DFT results

Task: estimate the PET-OMat-S+D3(BJ) (machine-learned potential) result for C10H2Cl2O2S2 in P21/c (remark: without LO-TO splitting).
Answer: highest-frequency Γ mode without LO–TO splitting 3187 cm^-1